Relaxed structures from a DFT study of a Ga vacancy near the interface of HfO2 on GaAs(110)

They can include metastable forms and reference structures, such as a clean host or a free molecule. Learned potentials proposed many of the starting structures, and made any amorphous part.

A periodic cell (As48Ga47H4Hf39O78, charge -2, net moment 1 μB), relaxed in r2SCAN:
216
Lattice="11.3358 0 0 0 12.0234 0 -0.0142 0.5917 27.5038" pbc="T T T"
As 7.052 0.155 0.016
Ga 8.223 2.293 0.16
As 0.894 4.097 0.239
As 6.879 4.376 0.323
Ga 3.069 10.791 0.266
As 0.918 11.92 0.319
Ga 8.67 10.391 0.464
Ga 8.427 6.212 0.607
Ga 2.281 6.047 0.744
As 1.271 8.26 0.659
As 7.259 8.366 0.654
As 4.139 2.178 2.09
Ga 5.791 0.344 2.209
As 9.758 2.224 2.258
As 4.293 10.355 2.328
Ga 5.533 4.144 2.396
Ga 11.227 4.167 2.418
As 4.152 6.186 2.383
Ga 5.539 8.246 2.417
Ga 11.236 0.258 2.473
As 9.853 6.2 2.565
Ga 11.234 8.21 2.603
As 9.893 10.243 2.566
Ga 2.965 2.208 4.238
Ga 8.437 2.214 4.331
As 1.431 4.175 4.349
Ga 2.795 10.281 4.319
As 7.031 0.22 4.356
As 1.411 0.28 4.406
As 6.999 4.204 4.404
Ga 2.808 6.217 4.43
As 6.969 8.227 4.445
Ga 8.381 6.214 4.489
As 1.416 8.238 4.505
Ga 8.395 10.234 4.476
As 9.888 2.223 6.339
Ga 0 4.21 6.341
Ga 5.632 0.214 6.354
Ga 11.315 0.224 6.415
As 4.209 2.203 6.397
Ga 5.63 4.196 6.427
As 9.89 6.217 6.434
As 4.189 10.247 6.381
As 4.222 6.21 6.456
Ga 5.6 8.239 6.453
Ga 11.314 8.229 6.484
As 9.892 10.229 6.451
Ga 8.479 2.211 8.347
As 7.073 0.189 8.355
Ga 2.812 2.194 8.415
As 1.416 4.217 8.356
As 7.052 4.208 8.437
Ga 8.48 6.214 8.437
As 7.058 8.233 8.443
Ga 2.799 10.242 8.412
As 1.368 0.209 8.469
Ga 2.829 6.219 8.469
As 1.406 8.213 8.487
Ga 8.511 10.219 8.474
As 9.943 2.224 10.332
Ga 5.651 12.214 10.338
Ga 0.036 4.22 10.351
Ga 5.609 4.198 10.433
As 9.902 6.197 10.442
Ga 5.629 8.258 10.438
As 4.172 10.239 10.448
As 4.208 2.178 10.454
As 4.237 6.231 10.5
Ga 0.028 8.168 10.515
As 9.965 10.185 10.498
Ga -0.001 12.232 10.532
As 7.25 12.2 12.22
Ga 8.478 2.291 12.258
As 1.503 4.188 12.321
As 7.009 4.209 12.441
Ga 8.37 6.23 12.36
As 7.006 8.248 12.45
Ga 8.559 10.14 12.501
Ga 2.723 10.229 12.486
Ga 2.904 2.151 12.575
Ga 2.959 6.161 12.63
As 1.436 8.131 12.56
As 1.349 12.252 12.637
Ga 5.658 12.116 13.96
As 10.005 2.337 14.207
Ga 11.313 4.497 14.153
As 9.661 6.245 14.412
Ga 11.176 8.194 14.428
As 4.136 10.241 14.413
Ga 5.688 4.174 14.543
Ga 5.628 8.255 14.506
As 4.324 2.082 14.582
As 4.271 6.196 14.743
As 9.79 10.195 14.69
Ga 11.127 12.232 14.651
H 8.956 2.415 15.292
O 1.144 5.036 15.444
O 6.476 11.664 15.616
H 6.587 8.469 15.719
O 7.035 4.136 15.963
O 0.418 8.006 16.318
O 0.113 0.72 16.528
Hf 4.393 11.902 16.655
Hf 8.347 5.627 16.76
Hf 1.59 6.235 16.839
O 8.685 7.887 17.236
O 9.096 3.824 17.312
O 6.548 6.304 17.449
Hf 10.271 9.058 17.358
Hf 7.27 11.623 17.399
O 3.11 1.174 17.495
O 5.882 1.201 17.475
O 2.765 10.732 17.514
Hf 6.954 2.871 17.628
O 8.552 1.319 17.672
Hf 10.421 2.333 17.682
O 2.925 4.904 17.704
O 3.25 7.48 17.671
O 5.401 10.514 17.82
O 9.018 10.665 17.82
O 5.122 3.778 17.874
O 0.266 5.526 18.07
Hf 4.665 5.941 18.052
Hf 1.321 12.176 18.091
O 1.113 2.452 18.227
Hf 3.241 3.007 18.408
Hf 3.725 9.279 18.54
O 0.111 10.395 18.684
O 8.74 5.944 18.766
Hf 7.443 7.569 18.975
O 10.832 0.912 19.142
O 10.661 7.927 19.065
O 5.314 7.784 19.248
O 7.28 11.789 19.491
Hf 9.349 11.673 19.64
O 7.2 3.215 19.662
O 10.454 3.448 19.692
Hf 10.575 5.928 19.67
O 2.186 9.062 19.904
O 7.745 9.288 19.89
O 1.967 0.656 20.014
O 4.99 5.241 19.982
O 4.365 2.129 20.057
O 2.289 3.756 20.061
O 4.21 10.383 20.273
Hf 0.204 9.121 20.406
Hf 0.767 2.403 20.474
Hf 6.299 10.468 20.665
O 7.288 6.825 20.862
O 8.968 1.239 20.981
Hf 5.569 3.431 20.964
Hf 8.809 3.395 20.96
O 0.706 6.382 21.05
O 10.177 10.569 21.095
Hf 3.521 0.534 21.297
O 9.457 5.277 21.258
Hf 5.297 6.776 21.323
O 3.325 7.057 21.436
Hf 2.293 5.169 21.588
O 5.476 12.12 21.602
O 10.065 7.997 21.693
Hf 3.157 9.161 21.833
O 5.34 8.816 21.891
O 0.212 1.262 22.103
O 0.953 3.667 22.135
O 7.269 4.353 22.14
O 4.163 4.306 22.229
O 1.168 8.897 22.263
O 7.557 10.837 22.326
O 2.947 1.863 22.602
Hf 8.224 6.251 22.643
O 6.001 2.328 22.68
Hf 9.21 9.54 22.75
O 3.147 11.053 22.694
Hf 9.709 0.89 22.883
O 9.359 2.979 22.861
Hf 0.212 7.214 23.111
O 5.91 6.489 23.219
O 1.826 5.868 23.413
O 7.754 8.255 23.366
Hf 6.311 12.272 23.404
O 10.036 6 23.681
Hf 1.019 2.374 23.8
O 10.007 11.124 23.788
Hf 4.291 3.065 23.943
O 3.587 8.629 23.911
Hf 5.795 8.631 23.962
O 7.952 1.14 24.064
Hf 7.675 3.204 24.059
O 10.287 8.589 24.167
O 5.565 10.605 24.32
O 4.71 1.021 24.47
O 7.847 5.319 24.536
O 10.746 1.418 24.61
O 1.736 12.44 24.709
O 0.263 4.13 24.825
O 4.063 5.03 24.814
Hf 3.501 11.499 24.752
O 2.539 3.14 24.913
O 5.971 3.501 25.034
O 0.833 7.219 25.18
Hf 2.076 5.183 25.335
Hf 5.877 5.662 25.259
O 0.971 9.852 25.284
Hf 11.298 11.605 25.389
Hf 9.975 5.055 25.505
O 5.721 7.596 25.607
Hf 2.528 8.481 25.64
O 8.898 3.385 25.831
Hf 10.704 8.544 26.119
O 3.492 10.136 26.275
O 3.06 6.722 26.447
O 9.61 6.864 26.546
O 9.92 10.38 26.545
H 3.747 12.457 26.707
H 6.376 8.975 26.942

A periodic cell (As48Ga47H4Hf39O78, charge -1), relaxed in r2SCAN:
216
Lattice="11.3358 0 0 0 12.0234 0 -0.0142 0.5917 27.5038" pbc="T T T"
As 7.055 0.146 0.03
Ga 8.239 2.277 0.134
As 6.88 4.357 0.312
As 0.86 4.487 0.282
Ga 3.384 10.899 0.251
Ga 8.638 10.352 0.445
As 1.016 11.02 0.465
Ga 8.422 6.186 0.633
As 1.035 8.456 0.639
As 7.256 8.327 0.674
Ga 2.435 6.22 0.776
As 4.143 2.15 2.099
As 9.871 2.099 2.165
Ga 5.836 0.346 2.25
Ga 5.536 4.12 2.378
As 4.208 6.234 2.445
As 4.379 10.333 2.382
Ga 11.263 4.087 2.45
Ga 5.629 8.256 2.498
Ga 11.288 12.056 2.469
As 9.848 6.106 2.59
As 9.785 10.16 2.615
Ga 11.148 8.15 2.692
Ga 2.981 2.171 4.252
Ga 8.518 2.169 4.282
Ga 2.822 10.249 4.338
As 1.429 0.232 4.412
As 7.057 0.221 4.388
As 1.457 4.14 4.369
As 7.022 4.152 4.377
Ga 2.806 6.197 4.464
Ga 8.389 6.168 4.518
As 1.416 8.215 4.516
As 6.994 8.183 4.525
Ga 8.363 10.21 4.553
As 9.911 2.2 6.328
Ga 5.64 0.199 6.375
Ga 11.328 0.196 6.425
As 4.209 2.173 6.41
Ga 5.652 4.149 6.417
Ga 0.019 4.184 6.362
As 4.208 10.218 6.396
As 4.235 6.166 6.47
As 9.905 6.183 6.45
Ga 5.596 8.201 6.501
Ga 11.319 8.202 6.504
As 9.904 10.206 6.478
Ga 8.489 2.189 8.34
Ga 2.816 2.172 8.432
As 1.425 4.194 8.374
As 7.061 4.183 8.433
Ga 2.806 10.221 8.423
As 7.084 12.191 8.364
As 1.376 0.187 8.476
Ga 2.839 6.189 8.485
Ga 8.488 6.189 8.45
As 1.42 8.188 8.494
As 7.067 8.207 8.47
Ga 8.517 10.196 8.496
As 9.948 2.206 10.328
Ga 5.655 12.197 10.342
Ga 0.038 4.202 10.363
Ga 5.614 4.18 10.432
As 4.215 2.161 10.461
As 4.245 6.212 10.511
As 9.908 6.179 10.451
Ga 0.035 8.148 10.519
Ga 5.633 8.241 10.458
As 4.178 10.223 10.454
As 9.974 10.165 10.509
Ga 0.001 12.215 10.537
As 7.257 12.188 12.215
Ga 8.48 2.28 12.253
As 1.504 4.175 12.33
As 7.012 4.197 12.439
Ga 8.371 6.218 12.364
As 7.009 8.236 12.466
Ga 8.559 10.128 12.505
Ga 2.727 10.218 12.49
Ga 2.902 2.139 12.575
Ga 2.961 6.147 12.64
As 1.445 8.12 12.559
As 1.352 12.242 12.637
Ga 5.66 12.107 13.946
As 10 2.335 14.207
Ga 11.313 4.491 14.158
As 9.663 6.242 14.412
Ga 11.179 8.191 14.417
As 4.138 10.236 14.416
Ga 5.689 4.167 14.538
Ga 5.628 8.25 14.518
As 4.329 2.072 14.574
Ga 11.129 12.237 14.645
As 9.798 10.196 14.686
As 4.276 6.186 14.751
H 8.945 2.399 15.29
O 1.143 5.03 15.45
O 6.484 11.674 15.602
H 6.577 8.471 15.738
O 7.032 4.14 15.963
O 0.418 8.006 16.307
O 0.11 0.742 16.526
Hf 4.388 11.928 16.637
Hf 8.343 5.631 16.752
Hf 1.581 6.244 16.833
O 8.679 7.906 17.228
O 9.085 3.831 17.318
Hf 10.267 9.075 17.328
O 6.546 6.311 17.449
Hf 7.259 11.626 17.384
O 3.113 1.196 17.497
O 5.885 1.211 17.462
O 2.765 10.757 17.495
Hf 6.95 2.882 17.628
O 3.251 7.495 17.648
O 8.561 1.322 17.702
Hf 10.423 2.352 17.676
O 2.915 4.921 17.717
O 5.402 10.528 17.807
O 9.004 10.668 17.822
O 5.118 3.789 17.876
Hf 4.657 5.955 18.039
O 0.259 5.533 18.069
Hf 1.32 12.198 18.08
O 1.112 2.475 18.228
Hf 3.232 3.028 18.411
Hf 3.724 9.297 18.506
O 0.121 10.418 18.646
O 8.74 5.964 18.758
Hf 7.441 7.587 18.956
O 10.675 7.945 19.036
O 10.838 0.938 19.147
O 5.304 7.792 19.239
O 7.263 11.811 19.485
Hf 9.332 11.718 19.608
O 7.188 3.232 19.667
O 10.452 3.467 19.697
Hf 10.57 5.955 19.662
O 2.185 9.068 19.873
O 7.724 9.294 19.908
O 1.955 0.677 20.014
O 4.956 5.25 19.989
O 4.358 2.147 20.067
O 2.281 3.764 20.077
O 4.194 10.405 20.252
Hf 0.201 9.157 20.363
Hf 0.755 2.421 20.48
Hf 6.282 10.495 20.645
O 7.276 6.825 20.841
Hf 8.804 3.414 20.949
O 8.96 1.265 20.983
Hf 5.562 3.457 20.968
O 10.165 10.594 21.046
O 0.702 6.378 21.056
O 9.445 5.296 21.249
Hf 3.511 0.572 21.282
Hf 5.288 6.803 21.298
O 3.313 7.073 21.441
Hf 2.292 5.176 21.595
O 10.062 8.011 21.642
O 5.453 12.13 21.61
Hf 3.147 9.17 21.786
O 5.324 8.838 21.873
O 0.206 1.286 22.125
O 7.256 4.362 22.134
O 0.95 3.685 22.16
O 1.158 8.919 22.229
O 4.15 4.31 22.253
O 7.547 10.87 22.313
O 2.933 1.868 22.626
Hf 8.211 6.266 22.616
O 5.989 2.34 22.692
Hf 9.191 9.566 22.676
O 3.107 11.069 22.666
Hf 9.697 0.917 22.877
O 9.355 3.006 22.863
Hf 0.207 7.236 23.066
O 5.899 6.505 23.201
O 7.745 8.274 23.32
O 1.814 5.899 23.421
Hf 6.304 12.287 23.401
O 10.032 6.021 23.66
O 10.019 11.133 23.736
Hf 1.002 2.401 23.822
O 3.575 8.677 23.893
Hf 5.799 8.653 23.934
Hf 4.274 3.082 23.957
Hf 7.651 3.213 24.037
O 7.946 1.155 24.063
O 10.259 8.608 24.098
O 5.553 10.621 24.299
O 4.682 1.026 24.475
O 7.846 5.331 24.514
O 10.733 1.425 24.64
Hf 3.463 11.507 24.657
O 4.048 5.071 24.848
O 1.726 12.485 24.765
O 2.522 3.182 24.934
O 0.255 4.161 24.885
O 5.957 3.529 25.03
Hf 5.878 5.689 25.243
O 0.812 7.268 25.173
O 0.948 9.87 25.206
Hf 2.065 5.229 25.339
Hf 11.272 11.592 25.358
Hf 9.924 5.088 25.468
O 5.743 7.624 25.585
Hf 2.508 8.553 25.589
O 8.882 3.399 25.813
Hf 10.616 8.534 26.033
O 3.479 10.204 26.246
O 3.058 6.84 26.457
O 9.529 6.886 26.504
O 9.831 10.376 26.458
H 3.947 0.6 26.819
H 6.316 8.873 27.004

A periodic cell (As48Ga47H4Hf39O78, charge -1), relaxed in r2SCAN:
216
Lattice="11.3358 0 0 0 12.0234 0 -0.0142 0.5917 27.5038" pbc="T T T"
As 7.032 0.097 0.019
Ga 8.138 2.285 0.027
As 6.855 4.39 0.277
As 1.392 4.224 0.42
Ga 8.677 10.383 0.526
As 0.381 0.782 0.578
Ga 2.566 2.09 0.596
Ga 8.463 6.179 0.637
As 1.338 8.312 0.666
As 7.313 8.336 0.717
Ga 2.601 6.261 0.77
As 9.953 2.163 1.871
As 4.129 10.2 2.154
Ga 5.741 12.055 2.201
As 4.276 2.079 2.392
Ga 0.015 4.117 2.381
Ga 5.601 4.17 2.385
As 4.324 6.244 2.486
Ga 5.626 8.346 2.545
As 9.933 6.086 2.556
Ga 0.006 8.073 2.607
As 9.903 10.055 2.629
Ga 0.214 11.754 2.672
Ga 8.597 2 4.261
As 7.141 4.042 4.333
Ga 3.042 10.124 4.335
As 7.091 12.111 4.315
Ga 2.939 2.139 4.426
As 1.467 4.111 4.382
Ga 2.876 6.149 4.46
Ga 8.477 6.093 4.499
As 7.081 8.116 4.513
As 1.496 8.167 4.535
Ga 8.468 10.119 4.58
As 1.568 12.12 4.591
As 9.977 2.118 6.323
Ga 0.055 4.133 6.379
Ga 5.744 4.084 6.402
As 4.303 10.134 6.447
Ga 5.727 12.138 6.367
As 4.299 2.108 6.464
As 4.317 6.1 6.463
As 9.951 6.127 6.459
Ga 0.053 8.132 6.503
Ga 5.701 8.127 6.507
As 9.965 10.134 6.522
Ga 0.042 12.136 6.521
Ga 8.539 2.131 8.344
As 1.479 4.141 8.376
As 7.121 4.131 8.434
Ga 2.873 10.16 8.448
As 7.139 12.138 8.373
Ga 2.876 2.126 8.468
Ga 2.906 6.133 8.481
Ga 8.543 6.138 8.465
As 1.479 8.13 8.5
As 7.124 8.146 8.499
Ga 8.564 10.137 8.525
As 1.448 12.156 8.532
As 9.999 2.167 10.33
Ga 5.656 4.144 10.432
Ga 0.089 4.163 10.367
Ga 5.696 12.157 10.35
As 4.262 2.124 10.486
As 9.959 6.137 10.459
As 4.282 6.171 10.523
Ga 0.086 8.107 10.527
Ga 5.67 8.198 10.47
As 10.022 10.124 10.526
As 4.223 10.182 10.482
Ga 0.046 12.174 10.57
Ga 8.515 2.255 12.25
As 7.288 12.165 12.223
As 1.539 4.15 12.338
As 7.049 4.172 12.433
Ga 8.406 6.194 12.364
As 7.044 8.209 12.469
Ga 8.585 10.105 12.506
Ga 2.759 10.186 12.51
Ga 2.926 2.111 12.586
As 1.47 8.095 12.579
Ga 2.988 6.125 12.656
As 1.384 12.211 12.663
Ga 5.679 12.088 13.952
As 10.033 2.337 14.203
Ga 0.004 4.498 14.156
As 9.68 6.235 14.417
Ga 11.18 8.196 14.426
As 4.165 10.215 14.433
Ga 5.702 4.156 14.52
Ga 5.662 8.238 14.52
As 4.353 2.056 14.569
Ga 11.132 12.227 14.648
As 9.8 10.193 14.684
As 4.313 6.175 14.755
H 8.976 2.399 15.286
O 1.182 5.082 15.417
O 6.489 11.681 15.611
H 6.613 8.466 15.735
O 7.02 4.139 15.949
O 0.392 8.041 16.323
O 0.071 0.729 16.526
Hf 4.354 11.942 16.644
Hf 8.318 5.643 16.742
Hf 1.547 6.28 16.836
O 8.648 7.931 17.207
O 9.06 3.85 17.311
Hf 10.231 9.1 17.342
O 6.513 6.322 17.42
Hf 7.228 11.644 17.403
O 3.064 1.211 17.485
O 5.832 1.218 17.468
O 2.721 10.772 17.495
Hf 6.9 2.891 17.613
O 3.208 7.521 17.627
O 8.502 1.349 17.666
Hf 10.372 2.355 17.664
O 2.864 4.95 17.729
O 5.062 3.799 17.842
O 5.36 10.542 17.808
O 8.982 10.703 17.828
O 0.195 5.555 18.025
Hf 4.619 5.974 18.006
Hf 1.276 12.209 18.083
O 1.058 2.485 18.212
Hf 3.176 3.046 18.398
Hf 3.68 9.316 18.515
O 8.692 5.989 18.738
O 0.075 10.433 18.681
Hf 7.394 7.619 18.919
O 10.78 0.95 19.141
O 10.6 7.969 19.059
O 5.257 7.805 19.204
O 7.231 11.847 19.499
O 7.136 3.247 19.644
Hf 10.527 5.963 19.636
Hf 9.296 11.718 19.645
O 10.406 3.494 19.681
O 2.14 9.088 19.884
O 7.668 9.334 19.859
O 1.896 0.705 20.012
O 4.929 5.268 19.956
O 4.296 2.168 20.052
O 2.213 3.781 20.06
O 4.156 10.444 20.252
Hf 0.154 9.167 20.388
Hf 0.693 2.437 20.476
Hf 6.256 10.527 20.663
O 7.23 6.87 20.804
Hf 8.752 3.448 20.924
Hf 5.505 3.484 20.945
O 8.927 1.304 20.971
O 0.641 6.441 21.023
O 10.139 10.628 21.105
O 9.39 5.333 21.218
Hf 3.466 0.579 21.262
Hf 5.243 6.825 21.267
O 3.269 7.086 21.391
Hf 2.228 5.218 21.552
O 5.408 12.165 21.617
O 10.008 8.071 21.704
O 5.289 8.859 21.836
Hf 3.109 9.182 21.802
O 0.152 1.323 22.14
O 0.889 3.72 22.14
O 7.194 4.402 22.091
O 4.079 4.327 22.211
O 1.115 8.951 22.25
O 7.561 10.943 22.305
Hf 8.158 6.334 22.57
O 3.021 11.086 22.645
O 2.907 1.84 22.659
O 5.925 2.383 22.686
O 9.296 3.046 22.841
Hf 9.17 9.605 22.766
Hf 9.635 0.947 22.877
Hf 0.17 7.298 23.102
O 5.856 6.538 23.172
O 7.691 8.325 23.294
O 1.744 5.936 23.365
Hf 6.249 12.328 23.411
O 9.97 6.076 23.608
Hf 0.898 2.493 23.83
O 9.991 11.196 23.836
Hf 4.208 3.129 23.942
O 3.544 8.624 23.855
Hf 5.711 8.695 23.92
Hf 7.558 3.251 23.977
O 7.89 1.207 24.054
O 10.212 8.637 24.213
O 5.521 10.656 24.221
O 7.791 5.381 24.466
O 4.672 1.101 24.557
O 10.631 1.511 24.631
Hf 3.346 11.653 24.6
O 2.432 3.312 24.849
O 4.004 5.136 24.767
O 1.615 0.582 24.873
O 0.167 4.266 24.924
O 5.897 3.596 25.016
Hf 5.817 5.752 25.207
O 0.836 7.311 25.163
Hf 2.048 5.384 25.293
O 0.884 9.966 25.295
Hf 9.79 5.13 25.373
Hf 11.17 11.71 25.439
O 5.78 7.68 25.58
Hf 2.536 8.718 25.667
O 8.774 3.417 25.753
O 3.491 10.381 26.043
Hf 10.732 8.583 26.141
O 3.122 6.906 26.386
O 9.698 6.803 26.579
O 9.967 10.449 26.64
H 3.282 2.033 26.886
H 6.409 8.915 27.017

A periodic cell (As48Ga47H4Hf39O78, net moment 1 μB), relaxed in r2SCAN:
216
Lattice="11.3358 0 0 0 12.0234 0 -0.0142 0.5917 27.5038" pbc="T T T"
Ga 8.135 2.291 0.004
As 6.864 4.396 0.267
As 1.384 4.256 0.423
Ga 8.674 10.379 0.515
As 0.382 0.797 0.562
Ga 2.559 2.118 0.576
Ga 8.483 6.18 0.62
As 7.311 8.325 0.704
Ga 2.658 6.253 0.78
As 1.46 8.351 0.752
As 9.944 2.157 1.858
Ga 5.72 0.061 2.123
As 4.144 10.123 2.278
As 4.253 2.073 2.381
Ga 0.01 4.107 2.384
Ga 5.636 4.131 2.382
As 9.946 6.093 2.543
As 4.339 6.182 2.514
Ga 5.658 8.247 2.545
Ga 0.013 8.084 2.628
As 9.899 10.059 2.619
Ga 0.192 11.779 2.662
Ga 8.578 1.963 4.251
As 7.151 4.019 4.333
As 7.048 12.069 4.287
Ga 2.937 2.118 4.435
As 1.457 4.084 4.383
Ga 2.952 10.088 4.414
Ga 2.871 6.114 4.48
Ga 8.487 6.075 4.493
As 7.082 8.092 4.528
As 1.469 8.121 4.572
Ga 8.461 10.101 4.571
As 1.54 12.115 4.59
As 9.951 2.088 6.318
Ga 0.038 4.104 6.379
Ga 5.744 4.065 6.407
Ga 5.71 12.122 6.365
As 4.293 2.094 6.465
As 4.307 6.075 6.474
As 9.937 6.099 6.466
Ga 0.022 8.107 6.536
Ga 5.686 8.101 6.516
As 4.295 10.115 6.462
As 9.946 10.116 6.521
Ga 0.023 12.118 6.532
Ga 8.522 2.113 8.348
As 1.461 4.119 8.375
As 7.108 4.112 8.44
As 7.124 12.119 8.368
Ga 2.863 2.11 8.473
Ga 2.889 6.112 8.491
Ga 8.527 6.117 8.472
As 1.464 8.111 8.511
As 7.111 8.128 8.501
Ga 2.851 10.142 8.464
Ga 8.548 10.12 8.53
As 1.434 12.14 8.533
As 9.986 2.153 10.328
Ga 5.68 12.145 10.35
Ga 0.075 4.149 10.371
Ga 5.64 4.13 10.439
As 4.248 2.111 10.487
As 9.947 6.124 10.46
As 4.267 6.157 10.526
Ga 0.071 8.094 10.539
Ga 5.653 8.184 10.474
As 10.009 10.112 10.524
As 4.211 10.169 10.486
Ga 0.032 12.162 10.575
Ga 8.502 2.247 12.249
As 7.277 12.156 12.215
As 1.526 4.141 12.338
As 7.038 4.163 12.433
Ga 8.393 6.185 12.365
As 7.032 8.201 12.468
Ga 8.572 10.097 12.507
Ga 2.745 10.18 12.517
Ga 2.912 2.104 12.59
As 1.46 8.088 12.582
Ga 2.974 6.116 12.661
As 1.372 12.204 12.664
Ga 5.671 12.085 13.947
As 10.018 2.334 14.202
Ga -0.008 4.495 14.157
As 9.672 6.235 14.413
Ga 11.17 8.196 14.425
As 4.159 10.213 14.433
Ga 5.694 4.154 14.523
Ga 5.653 8.235 14.52
As 4.345 2.053 14.567
Ga 11.119 12.228 14.648
As 9.787 10.193 14.682
As 4.305 6.173 14.754
H 8.958 2.395 15.282
O 1.172 5.082 15.414
O 6.483 11.682 15.607
H 6.608 8.465 15.731
O 7.017 4.144 15.949
O 0.391 8.046 16.319
O 0.073 0.737 16.524
Hf 4.357 11.95 16.641
Hf 8.319 5.646 16.738
Hf 1.554 6.285 16.825
O 8.653 7.934 17.205
O 9.062 3.856 17.307
Hf 10.233 9.104 17.34
O 6.517 6.329 17.422
Hf 7.231 11.649 17.395
O 3.071 1.219 17.487
O 5.839 1.224 17.463
O 2.721 10.78 17.492
Hf 6.906 2.897 17.612
O 3.215 7.529 17.623
O 8.512 1.353 17.667
Hf 10.378 2.363 17.654
O 2.871 4.956 17.719
O 5.363 10.551 17.812
O 8.985 10.707 17.822
O 5.069 3.806 17.85
O 0.209 5.57 18.029
Hf 4.622 5.981 18.004
Hf 1.282 12.221 18.08
O 1.065 2.496 18.208
Hf 3.182 3.056 18.395
Hf 3.682 9.324 18.506
O 8.7 5.994 18.738
O 0.071 10.45 18.687
Hf 7.402 7.626 18.915
O 10.789 0.969 19.14
O 10.602 7.981 19.065
O 5.262 7.814 19.207
O 7.241 11.859 19.493
O 7.142 3.255 19.645
Hf 10.534 5.972 19.633
Hf 9.306 11.731 19.631
O 10.413 3.511 19.679
O 2.14 9.095 19.88
O 7.67 9.342 19.856
O 1.902 0.717 20.012
O 4.928 5.279 19.96
O 4.298 2.179 20.056
O 2.217 3.798 20.057
O 4.154 10.454 20.248
Hf 0.155 9.185 20.386
Hf 0.698 2.452 20.467
Hf 6.256 10.539 20.646
O 7.239 6.88 20.805
Hf 5.51 3.496 20.939
Hf 8.759 3.459 20.919
O 8.934 1.316 20.968
O 0.643 6.452 21.035
O 10.136 10.646 21.106
O 9.399 5.344 21.222
Hf 3.469 0.591 21.262
Hf 5.249 6.841 21.258
O 3.275 7.099 21.394
Hf 2.238 5.228 21.55
O 5.413 12.175 21.61
O 10.017 8.09 21.713
O 5.296 8.875 21.832
Hf 3.114 9.196 21.786
O 0.164 1.335 22.136
O 0.9 3.732 22.141
O 7.202 4.411 22.091
O 4.083 4.333 22.214
O 1.12 8.97 22.255
O 7.557 10.944 22.305
Hf 8.169 6.342 22.565
O 3.031 11.094 22.648
O 2.911 1.847 22.668
O 5.932 2.392 22.685
O 9.307 3.056 22.839
Hf 9.172 9.628 22.76
Hf 9.647 0.961 22.868
Hf 0.181 7.309 23.09
O 5.866 6.552 23.167
O 7.705 8.336 23.296
O 1.75 5.953 23.37
Hf 6.256 12.339 23.401
O 9.984 6.095 23.613
Hf 0.914 2.5 23.819
O 3.558 8.63 23.842
O 10.005 11.206 23.835
Hf 4.218 3.136 23.941
Hf 5.738 8.714 23.904
O 7.899 1.214 24.047
Hf 7.564 3.259 23.967
O 10.205 8.649 24.229
O 5.518 10.671 24.223
O 7.803 5.391 24.464
O 4.683 1.112 24.561
O 10.645 1.525 24.628
Hf 3.366 11.658 24.6
O 4.008 5.148 24.766
O 1.627 0.583 24.874
O 2.44 3.321 24.852
O 0.178 4.282 24.929
O 5.906 3.613 25.011
Hf 5.823 5.769 25.187
O 0.864 7.341 25.178
Hf 2.054 5.384 25.288
O 0.9 9.971 25.32
Hf 9.798 5.143 25.372
Hf 11.183 11.734 25.435
O 5.773 7.698 25.569
Hf 2.576 8.71 25.624
O 8.784 3.424 25.75
Hf 10.761 8.616 26.111
O 3.489 10.382 26.053
O 3.136 6.916 26.399
O 9.732 6.821 26.582
O 9.982 10.461 26.647
H 3.289 2.062 26.878
H 6.395 8.886 27.013
As 7.015 0.682 27.479
